First-principles data

At the HSE06 level, a neutral Se-site vacancy (VSe) (site 2 of 3) in Cd4 Hg1 S2 Se3 (P1) (30-atom cell) shows a mean outward NN displacement Δr around the defect of -0.152 Å and a maximum host-atom displacement Δr_max of 1.379 Å.
According to r2SCAN, a neutral Ag-on-Si antisite defect (AgSi) in Ag1 La2 Si2 (P4/mbm) (30-atom cell) has a mean outward NN displacement Δr around the defect of 0.089 Å and a maximum host-atom displacement Δr_max of 0.136 Å.
According to r2SCAN, a neutral Ge-on-Te antisite defect (GeTe) (site 1 of 5) in Ge2 S1 Sn4 Te5 (P3m1) (36-atom cell) (remark: doubtful: the cells may differ in a second way, such as a distortion that only some of them made, so their differences needn't come from the stated change) has a mean outward NN displacement Δr around the defect of -0.472 Å and a maximum host-atom displacement Δr_max of 0.612 Å.
At the r2SCAN level, a neutral Mo-on-Li antisite (site 1 of 2) in LiMoS2 (P-1) (32-atom cell) shows a mean outward NN displacement Δr around the defect of -0.054 Å and a maximum host-atom displacement Δr_max of 0.076 Å.
According to r2SCAN, a neutral Na-site vacancy (VNa) in Na1 O4 Ti2 (Fd3̄m) (28-atom cell) has a mean outward NN displacement Δr around the defect of -0.009 Å and a maximum host-atom displacement Δr_max of 0.057 Å.
At the r2SCAN level, a neutral Ga vacancy in MgPt2Ga (P63/mmc) (32-atom cell) shows a mean outward NN displacement Δr around the defect of -0.014 Å and a maximum host-atom displacement Δr_max of 0.071 Å.
At the r2SCAN level, a neutral Cu-on-Ag antisite defect (CuAg) in Ag1 Al3 Cu1 (I4mm) (45-atom cell) shows a mean outward NN displacement Δr around the defect of -0.053 Å and a maximum host-atom displacement Δr_max of 0.062 Å.
At the r2SCAN level, a neutral P-site vacancy (VP) (next to 4 Hf and 5 Ti) in Hf1 P2 Ti3 (I4mm) (30-atom cell) shows a mean outward NN displacement Δr around the defect of 0.028 Å and a maximum host-atom displacement Δr_max of 0.044 Å.
At the PBEsol level, a neutral Mo vacancy in MoFe4 (I4/m) (25-atom cell) (remark: doubtful) shows a mean outward NN displacement Δr around the defect of -0.047 Å and a maximum host-atom displacement Δr_max of 0.088 Å.
According to r2SCAN, a neutral O-site vacancy (VO) (3-fold site) in Mg1 O8 Ti4 (I4̄m2) (26-atom cell) has a mean outward NN displacement Δr around the defect of 0.009 Å and a maximum host-atom displacement Δr_max of 0.056 Å.
According to r2SCAN, a neutral Ge-on-vanadium antisite defect (Ge_V) (site 3 of 4) in Ge1 V6 W1 (Amm2) (32-atom cell) has a mean outward NN displacement Δr around the defect of 0.024 Å and a maximum host-atom displacement Δr_max of 0.147 Å.
At the r2SCAN level, a neutral Cu-site vacancy (VCu) in Cu1 F3 Tl1 (I4/mcm) (30-atom cell) shows a mean outward NN displacement Δr around the defect of 0.379 Å and a maximum host-atom displacement Δr_max of 0.579 Å.
At the r2SCAN level, a neutral Pt-site vacancy (VPt) (site 3 of 4) in Co1 Cu2 Pt9 (P4/mmm) (48-atom cell) shows a mean outward NN displacement Δr around the defect of -0.051 Å and a maximum host-atom displacement Δr_max of 0.057 Å.
According to r2SCAN, a neutral Ni-on-Hf antisite in HfRh4NiZn2 (P4/mmm) (32-atom cell) has a mean outward NN displacement Δr around the defect of -0.070 Å and a maximum host-atom displacement Δr_max of 0.070 Å.
At the HSE06 level, a neutral In-site vacancy (VIn) in Al2 B1 In1 N4 (P4̄2m) (32-atom cell) shows a mean outward NN displacement Δr around the defect of -0.009 Å and a maximum host-atom displacement Δr_max of 0.094 Å.
According to r2SCAN, a neutral La-site vacancy (VLa) (next to 4 Ba and 8 La) in Ba1 La4 (I4/mmm) (25-atom cell) has a mean outward NN displacement Δr around the defect of -0.017 Å and a maximum host-atom displacement Δr_max of 0.071 Å.